Relaxed structures from a DFT study of the etch step (*N)2(*NH)SiF + HF(g) + H2O(g) → (*N)2SiF2 + *NH2 + H2O(g) (HF breaking the Si-N back bond (to *NH), with H2O as the proton's relay) on amorphous Si3N4 with 4.3 NH2 and 4.3 NH per nm²

They can include metastable forms, forms that only their symmetry keeps from distorting, and reference structures, such as a clean host or a free molecule. Many lattices were held, and may come from another functional. Learned potentials proposed many of the starting structures, and made any amorphous part.

A slab (2 F, 29 H, 45 N, 1 O and 31 Si atoms), relaxed in r2SCAN+rVV10 with the first 39 atoms held:
108
Lattice="10.7284 0 0 0.5929 10.8538 0 0 0 25" pbc="T T F"
H 2.188 4.547 6
H 5.754 2.33 6.18
H 10.494 4.261 6.169
H 3.997 7.335 6.398
H 6.981 8.052 6.418
H 3.483 2.948 6.589
H 6.258 10.457 6.727
H 5.228 4.859 6.786
Si 1.007 4.577 6.898
H 1.956 8.568 7.009
H 10.335 1.802 7.179
N 3.734 6.919 7.282
Si 5.192 1.868 7.478
N 3.711 2.662 7.536
N 8.811 6.255 7.483
H 2.967 10.382 7.474
N 5.474 0.144 7.553
H 8.732 0.884 7.606
H 11.187 8.916 7.608
N 0.959 6.191 7.706
Si 7.428 7.49 7.714
N 8.138 0.096 7.828
Si 4.791 5.75 7.882
Si 2.231 7.385 7.867
N 10.335 8.554 8.019
N 1.193 3.546 8.275
Si 10.277 6.88 8.401
N 3.258 10.443 8.433
Si 10.619 2.415 8.501
N 6.178 6.616 8.522
Si 6.697 0.455 8.707
N 6.376 2.136 8.839
Si 2.889 3.427 8.774
Si 9.291 9.658 8.783
Si 8.696 4.95 8.914
N 7.897 8.588 8.904
N 9.094 3.269 8.985
N 3.942 4.813 9.137
N 2.371 7.853 9.543
Si 2.261 0.794 9.619
N 0.541 1.143 9.566
Si 3.487 9.259 9.632
Si 7.495 3.033 9.823
N 9.797 5.967 9.779
N 7.275 4.743 9.889
N 3.083 2.263 9.999
N 4.982 8.631 10.005
Si 6.642 8.92 10.044
Si 6.43 6.206 10.219
N 7.107 10.535 10.344
N 9.647 10.522 10.314
Si 3.931 5.083 10.827
N 3.414 10.554 10.814
Si 10.517 0.282 10.903
Si 1.976 7.049 11.1
N 7.023 7.6 11.116
N 5.013 6.276 11.243
N 2.308 5.325 11.294
N 7.768 2.445 11.43
Si 10.017 5.745 11.435
Si 8.431 10.326 11.518
Si 3.649 2.448 11.626
N 4.654 3.784 11.629
Si 4.727 7.938 11.622
N 0.955 9.695 11.627
N 0.387 7.038 11.743
N 10.504 4.108 11.779
N 3.042 7.982 12.136
N 4.734 1.26 12.213
N 10.471 1.372 12.275
Si 9.405 2.781 12.28
Si 4.37 10.7 12.268
Si 1.413 4.23 12.369
Si 10.638 8.556 12.394
N 8.971 8.851 12.353
Si 6.449 1.715 12.461
H 5.019 4.067 12.532
N 8.715 6.02 12.501
N 2.216 2.697 12.575
Si 7.917 7.511 12.576
N 5.256 9.279 12.6
Si 2.154 9.351 12.819
N 7.367 0.368 12.891
Si 1.264 1.39 13.241
H 8.536 5.274 13.172
N 2.927 10.822 13.322
H 5.7 9.109 13.497
F 6.282 2.727 13.702
H 7.93 10.737 13.789
N 8.972 3.313 13.854
N 0.882 8.732 13.87
N 1.253 4.802 14.003
H 0.777 5.691 14.108
N 7.087 7.639 14.066
H 8.334 2.806 14.448
H 9.726 3.738 14.379
H 6.779 6.804 14.545
H 1.064 7.936 14.471
H 2.1 4.813 14.56
H 7.431 8.337 14.724
N 0.816 1.635 14.899
H 10.838 9.792 15.026
H 0.54 2.585 15.125
H 10.224 0.425 15.45
H 1.579 1.375 15.516
F 8.057 10.042 15.457
H 9.071 10.247 15.569
O 10.399 10.412 15.675

A slab (2 F, 29 H, 45 N, 1 O and 31 Si atoms), relaxed in r2SCAN+rVV10 with the first 39 atoms held:
108
Lattice="10.7284 0 0 0.5929 10.8538 0 0 0 25" pbc="T T F"
H 2.188 4.547 6
H 5.754 2.33 6.18
H 10.494 4.261 6.169
H 3.997 7.335 6.398
H 6.981 8.052 6.418
H 3.483 2.948 6.589
H 6.258 10.457 6.727
H 5.228 4.859 6.786
Si 1.007 4.577 6.898
H 1.956 8.568 7.009
H 10.335 1.802 7.179
N 3.734 6.919 7.282
Si 5.192 1.868 7.478
N 3.711 2.662 7.536
N 8.811 6.255 7.483
H 2.967 10.382 7.474
N 5.474 0.144 7.553
H 8.732 0.884 7.606
H 11.187 8.916 7.608
N 0.959 6.191 7.706
Si 7.428 7.49 7.714
N 8.138 0.096 7.828
Si 4.791 5.75 7.882
Si 2.231 7.385 7.867
N 10.335 8.554 8.019
N 1.193 3.546 8.275
Si 10.277 6.88 8.401
N 3.258 10.443 8.433
Si 10.619 2.415 8.501
N 6.178 6.616 8.522
Si 6.697 0.455 8.707
N 6.376 2.136 8.839
Si 2.889 3.427 8.774
Si 9.291 9.658 8.783
Si 8.696 4.95 8.914
N 7.897 8.588 8.904
N 9.094 3.269 8.985
N 3.942 4.813 9.137
N 2.371 7.853 9.543
Si 2.256 0.794 9.62
N 0.535 1.149 9.578
Si 3.483 9.26 9.632
Si 7.496 3.033 9.823
N 9.807 5.948 9.78
N 7.269 4.739 9.882
N 3.085 2.259 9.991
N 4.977 8.635 10.023
Si 6.64 8.908 10.042
Si 6.43 6.202 10.22
N 7.094 10.528 10.34
N 9.636 10.53 10.32
Si 3.929 5.093 10.824
N 3.404 10.554 10.812
Si 10.508 0.29 10.913
Si 1.964 7.064 11.098
N 7.046 7.586 11.094
N 5.013 6.284 11.247
N 2.31 5.347 11.286
N 7.765 2.45 11.438
Si 10.03 5.739 11.447
Si 8.411 10.326 11.51
Si 3.643 2.451 11.617
N 4.648 3.789 11.626
Si 4.707 7.941 11.635
N 0.943 9.702 11.625
N 11.097 7.068 11.701
N 10.53 4.106 11.831
N 4.726 1.257 12.201
N 3.025 7.989 12.155
N 10.449 1.362 12.306
Si 9.403 2.797 12.309
Si 4.353 10.7 12.266
Si 6.428 1.732 12.444
Si 1.451 4.271 12.397
Si 10.615 8.56 12.379
N 8.939 8.861 12.371
H 4.987 4.076 12.538
N 8.704 6 12.485
N 2.217 2.699 12.557
Si 7.903 7.487 12.567
N 5.264 9.283 12.608
Si 2.125 9.364 12.836
N 7.353 0.384 12.903
Si 1.265 1.428 13.244
H 8.659 5.325 13.25
N 2.916 10.831 13.323
H 5.548 9.087 13.562
F 6.242 2.739 13.691
H 7.657 10.64 13.676
N 8.93 3.277 13.888
N 1.464 5.086 13.917
N 0.832 8.762 13.872
N 7.024 7.529 14.037
H 2.261 5.688 14.087
H 9.13 0.337 14.217
H 8.105 2.904 14.332
H 9.71 3.293 14.538
H 6.838 6.645 14.491
H 0.965 7.957 14.477
H 1.27 4.521 14.734
H 7.283 8.234 14.724
H 10.599 9.994 14.702
N 0.814 1.955 14.82
O 9.985 10.72 15.032
H 0.123 1.369 15.284
H 1.613 2.059 15.437
H 8.709 10.182 15.44
F 7.768 9.877 15.586

A slab (2 F, 29 H, 45 N, 1 O and 31 Si atoms), relaxed in r2SCAN+rVV10 with the first 39 atoms held:
108
Lattice="10.7284 0 0 0.5929 10.8538 0 0 0 25" pbc="T T F"
H 2.188 4.547 6
H 5.754 2.33 6.18
H 10.494 4.261 6.169
H 3.997 7.335 6.398
H 6.981 8.052 6.418
H 3.483 2.948 6.589
H 6.258 10.457 6.727
H 5.228 4.859 6.786
Si 1.007 4.577 6.898
H 1.956 8.568 7.009
H 10.335 1.802 7.179
N 3.734 6.919 7.282
Si 5.192 1.868 7.478
N 3.711 2.662 7.536
N 8.811 6.255 7.483
H 2.967 10.382 7.474
N 5.474 0.144 7.553
H 8.732 0.884 7.606
H 11.187 8.916 7.608
N 0.959 6.191 7.706
Si 7.428 7.49 7.714
N 8.138 0.096 7.828
Si 4.791 5.75 7.882
Si 2.231 7.385 7.867
N 10.335 8.554 8.019
N 1.193 3.546 8.275
Si 10.277 6.88 8.401
N 3.258 10.443 8.433
Si 10.619 2.415 8.501
N 6.178 6.616 8.522
Si 6.697 0.455 8.707
N 6.376 2.136 8.839
Si 2.889 3.427 8.774
Si 9.291 9.658 8.783
Si 8.696 4.95 8.914
N 7.897 8.588 8.904
N 9.094 3.269 8.985
N 3.942 4.813 9.137
N 2.371 7.853 9.543
Si 2.256 0.794 9.619
N 0.535 1.147 9.578
Si 3.483 9.26 9.632
Si 7.497 3.032 9.823
N 9.806 5.957 9.783
N 7.271 4.739 9.884
N 3.087 2.259 9.991
N 4.977 8.635 10.022
Si 6.639 8.906 10.042
Si 6.427 6.201 10.219
N 7.094 10.526 10.34
N 9.634 10.528 10.321
Si 3.923 5.094 10.825
N 3.404 10.554 10.812
Si 10.508 0.285 10.912
Si 1.966 7.061 11.099
N 7.046 7.583 11.094
N 5.009 6.285 11.244
N 2.296 5.342 11.262
N 7.767 2.447 11.437
Si 10.029 5.731 11.446
Si 8.41 10.325 11.51
Si 3.643 2.452 11.618
N 4.641 3.794 11.636
Si 4.704 7.941 11.635
N 0.94 9.69 11.618
N 11.107 7.047 11.749
N 10.53 4.099 11.813
N 4.729 1.258 12.199
N 3.023 7.992 12.151
N 10.448 1.355 12.306
Si 9.407 2.794 12.302
Si 4.357 10.702 12.263
Si 6.429 1.734 12.444
Si 1.46 4.26 12.389
Si 10.613 8.559 12.39
N 8.939 8.857 12.372
N 8.708 5.997 12.49
N 2.214 2.691 12.554
H 4.944 4.087 12.56
Si 7.901 7.482 12.568
N 5.264 9.283 12.605
Si 2.131 9.369 12.827
N 7.352 0.382 12.904
Si 1.264 1.423 13.245
H 8.638 5.308 13.241
N 2.92 10.832 13.319
H 5.552 9.087 13.558
F 6.248 2.737 13.692
H 7.643 10.633 13.667
N 8.938 3.277 13.882
N 1.619 4.988 13.936
N 0.83 8.803 13.878
H 1.371 5.963 14.016
N 7.028 7.534 14.037
H 9.081 0.376 14.225
H 8.108 2.914 14.326
H 9.719 3.285 14.532
H 6.772 6.661 14.477
H 0.961 8.08 14.576
H 1.283 4.458 14.73
H 7.286 8.231 14.731
H 10.575 10.05 14.692
N 0.817 1.943 14.824
O 9.955 10.759 15.035
H 0.119 1.365 15.286
H 1.616 2.044 15.441
H 8.688 10.197 15.448
F 7.754 9.877 15.595

A slab (2 F, 27 H, 45 N and 31 Si atoms), relaxed in r2SCAN+rVV10 with the first 39 atoms held:
105
Lattice="10.7284 0 0 0.5929 10.8538 0 0 0 25" pbc="T T F"
H 2.188 4.547 6
H 5.754 2.33 6.18
H 10.494 4.261 6.169
H 3.997 7.335 6.398
H 6.981 8.052 6.418
H 3.483 2.948 6.589
H 6.258 10.457 6.727
H 5.228 4.859 6.786
Si 1.007 4.577 6.898
H 1.956 8.568 7.009
H 10.335 1.802 7.179
N 3.734 6.919 7.282
Si 5.192 1.868 7.478
N 3.711 2.662 7.536
N 8.811 6.255 7.483
H 2.967 10.382 7.474
N 5.474 0.144 7.553
H 8.732 0.884 7.606
H 11.187 8.916 7.608
N 0.959 6.191 7.706
Si 7.428 7.49 7.714
N 8.138 0.096 7.828
Si 4.791 5.75 7.882
Si 2.231 7.385 7.867
N 10.335 8.554 8.019
N 1.193 3.546 8.275
Si 10.277 6.88 8.401
N 3.258 10.443 8.433
Si 10.619 2.415 8.501
N 6.178 6.616 8.522
Si 6.697 0.455 8.707
N 6.376 2.136 8.839
Si 2.889 3.427 8.774
Si 9.291 9.658 8.783
Si 8.696 4.95 8.914
N 7.897 8.588 8.904
N 9.094 3.269 8.985
N 3.942 4.813 9.137
N 2.371 7.853 9.543
Si 2.254 0.792 9.606
N 0.542 1.157 9.564
Si 3.481 9.267 9.651
Si 7.504 3.023 9.828
N 9.794 5.97 9.785
N 7.264 4.743 9.885
N 3.051 2.28 9.993
N 4.981 8.637 9.971
Si 6.625 8.945 10.011
Si 6.407 6.207 10.219
N 7.095 10.544 10.349
N 9.635 10.585 10.278
Si 3.919 5.086 10.805
N 3.442 10.593 10.808
Si 10.51 0.29 10.889
Si 2.035 7.066 11.115
N 4.989 6.263 11.216
N 6.885 7.652 11.166
N 2.323 5.314 11.295
Si 10.048 5.757 11.448
N 7.675 2.501 11.5
N 0.984 9.691 11.545
Si 8.433 10.327 11.479
Si 3.495 2.409 11.636
Si 4.832 7.966 11.629
N 0.45 7.022 11.748
N 4.559 3.764 11.779
N 10.501 4.114 11.814
N 3.108 8.034 12.125
N 9.008 8.756 12.121
N 4.701 1.371 12.218
N 10.406 1.365 12.269
Si 9.368 2.806 12.32
Si 10.666 8.556 12.335
Si 4.38 10.771 12.288
Si 1.407 4.279 12.413
Si 6.096 2.735 12.45
N 8.743 6.038 12.498
Si 7.926 7.503 12.543
N 2.121 2.703 12.597
H 4.424 4.234 12.686
N 5.251 9.338 12.674
Si 2.154 9.385 12.802
H 6.215 9.616 12.862
F 6.492 4.246 13.028
H 8.483 5.262 13.105
N 8.074 10.839 13.051
Si 1.186 1.391 13.246
N 2.311 0.012 13.3
H 7.094 0.825 13.431
N 0.84 8.838 13.809
H 8.545 10.3 13.763
N 8.939 3.271 13.907
F 6.276 2.191 13.992
N 1.591 4.994 13.962
H 1.305 5.957 14.076
N 7.147 7.568 14.056
H 6.346 8.145 14.265
H 8.116 2.911 14.367
H 9.725 3.319 14.545
H 7.136 6.715 14.595
H 0.91 8.206 14.594
N 0.69 1.814 14.843
H 1.322 4.433 14.76
H 10.608 1.301 15.17
H 1.431 1.699 15.528

A slab (2 F, 27 H, 45 N and 31 Si atoms), relaxed in r2SCAN+rVV10 with the first 39 atoms held:
105
Lattice="10.7284 0 0 0.5929 10.8538 0 0 0 25" pbc="T T F"
H 2.188 4.547 6
H 5.754 2.33 6.18
H 10.494 4.261 6.169
H 3.997 7.335 6.398
H 6.981 8.052 6.418
H 3.483 2.948 6.589
H 6.258 10.457 6.727
H 5.228 4.859 6.786
Si 1.007 4.577 6.898
H 1.956 8.568 7.009
H 10.335 1.802 7.179
N 3.734 6.919 7.282
Si 5.192 1.868 7.478
N 3.711 2.662 7.536
N 8.811 6.255 7.483
H 2.967 10.382 7.474
N 5.474 0.144 7.553
H 8.732 0.884 7.606
H 11.187 8.916 7.608
N 0.959 6.191 7.706
Si 7.428 7.49 7.714
N 8.138 0.096 7.828
Si 4.791 5.75 7.882
Si 2.231 7.385 7.867
N 10.335 8.554 8.019
N 1.193 3.546 8.275
Si 10.277 6.88 8.401
N 3.258 10.443 8.433
Si 10.619 2.415 8.501
N 6.178 6.616 8.522
Si 6.697 0.455 8.707
N 6.376 2.136 8.839
Si 2.889 3.427 8.774
Si 9.291 9.658 8.783
Si 8.696 4.95 8.914
N 7.897 8.588 8.904
N 9.094 3.269 8.985
N 3.942 4.813 9.137
N 2.371 7.853 9.543
Si 2.262 0.792 9.609
N 0.549 1.152 9.554
Si 3.489 9.267 9.644
Si 7.507 3.02 9.824
N 9.802 5.962 9.781
N 7.267 4.741 9.889
N 3.061 2.279 9.991
N 4.986 8.628 9.971
Si 6.636 8.942 10.039
Si 6.413 6.207 10.213
N 9.642 10.569 10.283
N 7.104 10.547 10.362
Si 3.914 5.093 10.806
N 3.465 10.589 10.807
Si 10.516 0.293 10.886
Si 2.007 7.059 11.106
N 6.934 7.619 11.146
N 4.992 6.267 11.221
N 2.31 5.311 11.286
Si 10.04 5.758 11.445
N 7.677 2.499 11.49
Si 8.441 10.366 11.503
Si 3.495 2.414 11.637
Si 4.774 7.962 11.612
N 0.995 9.701 11.556
N 4.557 3.775 11.788
N 10.49 4.123 11.823
N 0.427 7.029 11.751
N 3.077 8.009 12.118
N 4.718 1.388 12.209
N 10.43 1.377 12.247
N 9.02 8.798 12.191
Si 9.392 2.789 12.316
Si 4.424 10.774 12.278
Si 6.098 2.739 12.434
Si 1.404 4.269 12.411
Si 10.682 8.572 12.354
N 8.751 6.057 12.512
Si 7.945 7.537 12.523
N 2.115 2.699 12.58
N 5.26 9.326 12.595
H 4.409 4.237 12.697
Si 2.176 9.391 12.801
H 8.246 5.267 12.898
F 6.53 4.275 12.988
N 7.649 0.12 13.061
N 2.349 0.011 13.301
Si 1.202 1.374 13.27
H 5.934 9.236 13.35
H 7.24 0.946 13.445
N 0.873 8.832 13.818
H 8.691 10.42 13.772
F 6.272 2.244 13.99
N 9.04 3.156 13.956
N 1.581 4.952 13.973
N 7.1 7.733 14.017
H 1.236 5.881 14.162
H 9.383 4.051 14.281
H 6.478 6.979 14.29
H 8.147 2.943 14.375
H 0.972 8.174 14.579
H 1.456 4.325 14.759
H 7.688 7.965 14.808
N 0.746 1.681 14.878
H 10.512 1.945 15.051
H 1.139 1.088 15.592
